DFT results

compound, space group, case, functional, remark, result
amorphous SiO2 slab terminated with 2.1 O-Si(CH3)3 and 2.1 OH per nm² of surface, -, "band of the umbrella of CH3 bonded to Si (9 modes per cell), in-plane cell area of 1.5 nm²", DFT (PBEsol), "such values missed their lab check in r2SCAN+rVV10; one small patch, and a learned potential made the glass", intensity-weighted mean harmonic frequency 1212 cm^-1
TiCl3* → TiCl2* + Cl* on the Si/Ti-terminated C54-TiSi2(131) surface (lattice parameters a < b < c), -, -, harmonic transition-state theory on rev-vdW-DF2, this method missed its lab check on barriers, "base-10 logarithm of the forward reaction rate constant in s⁻¹ at 200 °C 4.7; base-10 logarithm of the forward reaction rate constant in s⁻¹ at 300 °C 6.1; base-10 logarithm of the forward reaction rate constant in s⁻¹ at 400 °C 7.0; common logarithm of the rate constant of the back reaction in s⁻¹ per site, at 300 °C and unit coverages 4.5"
low-density amorphous InGaZnO4 (4.75 g/cm³), -, "O atom (neighbours Zn at 2.05 Å (which has 4 O), In at 2.17 Å (5 O), In at 2.19 Å (3 O), In at 2.30 Å (6 O); 2.94 Å from the defect) at an O vacancy (charge 0; the missing O was bonded to 2 In and 1 Zn; nearest metals In at 1.8 Å, Zn at 2.2 Å, In at 2.5 Å, Ga at 3.3 Å and In at 3.6 Å)", HSE06 ΔSCF on r²SCAN geometries, not checked against measurements; a learned potential made the glass; includes a lasting rearrangement of the glass, O 1s core-level binding energy shift relative to the O average in the defect-free film 0.14 eV
gaseous MoCp(CO), -, name: carbonyl(cyclopentadienyl)molybdenum, B2GP-PLYP-D3(BJ)//ωB97X-D3(BJ), a ground state's spin is unsure; spin-contaminated, electronic energy of the sextet relative to the doublet 0.35 eV; change in electronic energy from doublet to quartet 0.45 eV
antiparallel PtS2 homobilayer switching from AbC AcB to AbC BaC stacking by interlayer sliding, -, "εxx = εyy = +4%, atomic planes listed from the bottom, A/B/C for anions and a/b/c for cations", rev-vdW-DF2, the same calculation in r2SCAN+rVV10 missed its lab check; sensitive to the choice of valence shells, shear soliton width (Frenkel-Kontorova model) 3.01 nm
fcc Ir, Fm-3m, "Mg migration by the vacancy mechanism, path: the lowest for long-range travel, on Ir's site, paired with a vacancy of Ir", DFT (PBEsol), this method missed its lab check, "ΔP_min, lowest principal value of the transition-state elastic dipole tensor less the orientational average of the ground-state one (P > 0 for expansion) -2.8 eV; ΔP2 (ΔP1 ≤ ΔP2 ≤ ΔP3), principal values of the saddle-point elastic dipole minus the orientation-averaged ground-state dipole, positive = expansive 5.4 eV; largest eigenvalue of ΔPij = Pij(saddle) − ⟨Pij(ground state)⟩ averaged over orientations (positive for lattice expansion) 20.5 eV"
"m-Hf0.5Zr0.5O2 (001) slab in vacuum (P21/c, 6 cation layers)", -, "Hf and Zr ordered on alternate planes, 1 peroxide-forming O added to each side of the 27 Å² slab cell", r²SCAN+rVV10, not checked against measurements, mean bond length of oxygen with 2 cation neighbours on the face of higher vacuum level E_vac 1.97 Å; ⟨q_Bader⟩ of O bound to 2 cations at the higher-E_vac surface -1.20 e; mean bond length of oxygen with 3 cation neighbours on the face of higher vacuum level E_vac 2.10 Å; ⟨q_Bader⟩ of O bound to 3 cations at the higher-E_vac surface -1.29 e; mean bond length of oxygen with 4 cation neighbours on the face of higher vacuum level E_vac 2.22 Å; ⟨q_Bader⟩ of O bound to 4 cations at the higher-E_vac surface -1.36 e
bare palladium (111) facet, -, "etch step HF(g) → F (on 3 Pd) + H (on 3 Pd) (HF breaking its H-F bond), surface area of 1.05 nm² per cell", r²SCAN+rVV10, r2SCAN+rVV10's magnetism here may be an artefact, "ZPVE correction to the activation barrier from the adsorbed state -0.14 eV; difference in zero-point vibrational energy between the transition state and the separated reactants -0.13 eV; zero-point correction to the adsorption energy before reaction 0.01 eV; zero-point correction to ΔEr, infinitely separated reactants to product -0.05 eV"
isolated neutral Zn–Y atom pair, -, "lowest-lying state found, measured from the free-atom dissociation limit", scalar-relativistic PBE0, not checked against measurements, interaction energy at a separation of 2 Å 2.875 eV; interaction energy at a separation of 2.2 Å 1.245 eV; interaction energy at a separation of 2.4 Å 0.461 eV; interaction energy at a separation of 2.6 Å 0.130 eV; interaction energy at a separation of 2.8 Å -0.122 eV
AlCl3 on Si(111) terminated by one H atom per surface Si atom, -, "adsorbed without dissociation, 0.87/nm²", HSE06-D3//r²SCAN+rVV10, not checked against measurements, adsorption energy with respect to 1/2 Al2Cl6(g) -0.11 eV
Hf2Si (dihafnium silicide), I4/mcm, 0.2 atomic percent excess silicon, r²SCAN + dilute-defect thermodynamics, this method missed its lab check on diffusion in compounds, "effective Ea of diffusion by the Hf vacancy mechanism at 300 °C, basal plane, sum of formation and migration energies 5.08 eV"
TiO2 anatase, -, "coherently strained (001) film, biaxial ε∥ = +2%, I41/amd symmetry", DD-PBE0 on r²SCAN+rVV10 geometries, not checked against measurements, computed energy band gap 3.29 eV